First-principles data

## Ba6Ge2NH (P2_1/c, no. 14)
r2SCAN + spin-orbit coupling results
valence spin splitting: 0.00 meV
valence spin splitting coefficient α: 0.00 eV Å
conduction spin splitting: 0.00 meV
conduction spin splitting coefficient α: 0.00 eV Å

## Y2ReO5 (I4/m)
r2SCAN + spin-orbit coupling results
valence spin splitting: 0.00 meV
valence spin splitting coefficient α: 0.00 eV Å
conduction spin splitting: 0.00 meV
conduction spin splitting coefficient α: 0.00 eV Å

## ordered Rb0.5K0.5BF4 (R-3m, no. 166)
r2SCAN + spin-orbit coupling results
valence spin splitting: 0.00 meV
valence spin splitting coefficient α: 0.00 eV Å
conduction spin splitting: 0.00 meV
conduction spin splitting coefficient α: 0.00 eV Å

## cubic cesium hexaiodotitanate
r2SCAN + spin-orbit coupling results
valence spin splitting: 0.00 meV
valence spin splitting coefficient α: 0.00 eV Å
conduction spin splitting: 0.00 meV
conduction spin splitting coefficient α: 0.00 eV Å

## Hf2SeS3 (P-3m1)
r2SCAN + spin-orbit coupling results
valence spin splitting: 0.00 meV
valence spin splitting coefficient α: 0.00 eV Å
conduction spin splitting: 0.00 meV
conduction spin splitting coefficient α: 0.00 eV Å

## NbInBaO5 (C2/c, no. 15)
r2SCAN + spin-orbit coupling results
valence spin splitting: 0.00 meV
valence spin splitting coefficient α: 0.00 eV Å
conduction spin splitting: 0.00 meV
conduction spin splitting coefficient α: 0.00 eV Å

## C22H28Br2N4O2PtS2 (P-1, no. 2)
r2SCAN + spin-orbit coupling results
valence spin splitting: 0.00 meV
valence spin splitting coefficient α: 0.00 eV Å
conduction spin splitting: 0.00 meV
conduction spin splitting coefficient α: 0.00 eV Å

## C12H8FeN4S2 (C2/c)
r2SCAN + spin-orbit coupling results
valence spin splitting: 0.00 meV
valence spin splitting coefficient α: 0.00 eV Å
conduction spin splitting: 0.00 meV
conduction spin splitting coefficient α: 0.00 eV Å

## RbAgH2F4 (I222, no. 23)
r2SCAN + spin-orbit coupling results
valence spin splitting: 30 meV
valence spin splitting coefficient α: 0.10 eV Å
conduction spin splitting: 0.00 meV

## ammonium hexafluorotitanate(IV) (P-3m1, no. 164)
r2SCAN + spin-orbit coupling results
valence spin splitting: 0.00 meV
valence spin splitting coefficient α: 0.00 eV Å
conduction spin splitting: 0.00 meV
conduction spin splitting coefficient α: 0.00 eV Å

## Ba8P5At (I-4, no. 82)
r2SCAN + spin-orbit coupling results
valence spin splitting: 1 meV
valence spin splitting coefficient α: 0.07 eV Å
conduction spin splitting: 0.00 meV

## MgSr2SbAs (Cmc2_1, no. 36)
r2SCAN + spin-orbit coupling results
valence spin splitting: 21 meV
valence spin splitting coefficient α: 0.55 eV Å
conduction spin splitting: 0.00 meV
conduction spin splitting coefficient α: 0.09 eV Å

## Li2AcAlO4 (I-42m)
r2SCAN + spin-orbit coupling results
valence spin splitting: 0.00 meV
conduction spin splitting: 0.00 meV

## RbClO2 (Cmcm)
r2SCAN + spin-orbit coupling results
valence spin splitting: 0.00 meV
valence spin splitting coefficient α: 0.00 eV Å
conduction spin splitting: 0.00 meV
conduction spin splitting coefficient α: 0.00 eV Å

## titanium diphosphate (P2_1/c, no. 14)
r2SCAN + spin-orbit coupling results
valence spin splitting: 0.00 meV
valence spin splitting coefficient α: 0.00 eV Å
conduction spin splitting: 0.00 meV
conduction spin splitting coefficient α: 0.00 eV Å

## C13H11ClN2O2 (P-1, no. 2)
r2SCAN + spin-orbit coupling results
valence spin splitting: 0.00 meV
valence spin splitting coefficient α: 0.00 eV Å
conduction spin splitting: 0.00 meV
conduction spin splitting coefficient α: 0.00 eV Å

## BaZn2F6 (P-31m)
r2SCAN + spin-orbit coupling results
valence spin splitting: 0.00 meV
valence spin splitting coefficient α: 0.00 eV Å
conduction spin splitting: 0.00 meV
conduction spin splitting coefficient α: 0.00 eV Å

## Na8As2Te (Immm, no. 71)
r2SCAN + spin-orbit coupling results
valence spin splitting: 0.00 meV
valence spin splitting coefficient α: 0.00 eV Å
conduction spin splitting: 0.00 meV
conduction spin splitting coefficient α: 0.00 eV Å

## RhAsO4 (I4_1md, no. 109)
r2SCAN + spin-orbit coupling results
valence spin splitting: 2 meV
conduction spin splitting: 0.00 meV

## PbSeHBr (C2/m, no. 12)
r2SCAN + spin-orbit coupling results
valence spin splitting: 0.00 meV
valence spin splitting coefficient α: 0.00 eV Å
conduction spin splitting: 0.00 meV
conduction spin splitting coefficient α: 0.00 eV Å

## PaAg3F8 (I4/mmm, no. 139)
r2SCAN + spin-orbit coupling results
valence spin splitting: 0.00 meV
valence spin splitting coefficient α: 0.00 eV Å
conduction spin splitting: 0.00 meV
conduction spin splitting coefficient α: 0.00 eV Å

## La2SrBr8 (C2/m, no. 12)
r2SCAN + spin-orbit coupling results
valence spin splitting: 0.00 meV
valence spin splitting coefficient α: 0.00 eV Å
conduction spin splitting: 0.00 meV
conduction spin splitting coefficient α: 0.00 eV Å

## C12H11BrN2O (P-1, no. 2)
r2SCAN + spin-orbit coupling results
valence spin splitting: 0.00 meV
valence spin splitting coefficient α: 0.00 eV Å
conduction spin splitting: 0.00 meV
conduction spin splitting coefficient α: 0.00 eV Å

## AuHF6 (C2, no. 5)
r2SCAN + spin-orbit coupling results
valence spin splitting: 77 meV
conduction spin splitting: 3 meV